DFT results

With r2SCAN with spin–orbit coupling, we obtain for electrons in SrGa12O19 (P63/mmc) a Seebeck coefficient S at T = 600 K and doping concentration 1e+18 cm⁻³ of -421 μV/K, a Seebeck coefficient S at T = 600 K and doping concentration 1e+19 cm⁻³ of -230 μV/K and a Seebeck coefficient S at T = 600 K and doping concentration 1e+20 cm⁻³ of -78 μV/K.

With r2SCAN with spin–orbit coupling, we obtain for electrons in trigonal Pb₂Bi₂Se₅ (No. 164) (remark: The undoped crystal's own electrons and holes change the coefficient by 10 μV/K or more up to 10¹⁹ per cm³ at 600 K and up to 10¹⁹ at 900 K, and the second set's often at heavier doping and lower temperature too. Those values, of which some even have their sign reversed, hang on the gap, and on giving electrons and holes the same relaxation time. r2SCAN usually makes a gap too narrow. HSE06 gives these bands a gap of 0.30 eV) a Seebeck coefficient S at T = 600 K and doping concentration 1e+18 cm⁻³ of -26 μV/K.

With r2SCAN with spin–orbit coupling, we obtain for electrons in triclinic tin(II) pyrophosphate a Seebeck coefficient S at T = 600 K and doping concentration 1e+21 cm⁻³ of -25 μV/K.

With r2SCAN with spin–orbit coupling, we obtain for electrons in Zr2CuGe4 (Cmcm) (remark: The undoped crystal's own electrons and holes change the coefficient by 10 μV/K or more up to 10²⁰ per cm³ at 300 K, up to 10²¹ at 600 K and up to 10²¹ at 900 K, and the second set's often at heavier doping and lower temperature too. Those values, of which some even have their sign reversed, hang on the overlap, and on giving electrons and holes the same relaxation time) a Seebeck coefficient S at T = 600 K and doping concentration 1e+18 cm⁻³ of 9 μV/K, a Seebeck coefficient S at T = 600 K and doping concentration 1e+19 cm⁻³ of 9 μV/K, a Seebeck coefficient S at T = 600 K and doping concentration 1e+20 cm⁻³ of 10 μV/K and a Seebeck coefficient S at T = 600 K and doping concentration 1e+21 cm⁻³ of 14 μV/K.